DFT results

According to r2SCAN+rVV10, wurtzite-type GaN with calcium substituted on 12.5% and titanium on 12.5% of the cation sites (stress-free, one quasi-random Ga36Ca6Ti6N48 cell) (remark: this method missed its lab check) has an optical permittivity perpendicular to c of 5.90 and an optical permittivity along c of 6.09.
At the GGA-PBEsol level, wurtzite Ga$_{0.75}$Sc$_{0.25}$N with 25% Al on the cation sublattice (stress-free, one quasi-random Ga24Sc12Al12N48 cell) (remark: the same calculation in r2SCAN+rVV10 missed its lab check) shows an optical permittivity perpendicular to c of 5.81 and an optical permittivity along c of 6.03.
At the r²SCAN level, wurtzite GaN with 33.3% Sc on the cation sublattice ((0001) film at -2% biaxial strain, one quasi-random Ga32Sc16N48 cell) (remark: the same calculation in r2SCAN+rVV10 missed its lab check) shows an optical permittivity perpendicular to c of 5.67 and an optical permittivity along c of 5.87.
According to GGA-PBEsol, wurtzite AlN with compensating vacancies on 2.08% of the cation sites and compensating vacancies on 2.08% of the N sites (stress-free, Al47N47 cell) (remark: the same calculation in r2SCAN+rVV10 missed its lab check) has an optical permittivity perpendicular to c of 4.67 and an optical permittivity along c of 4.81.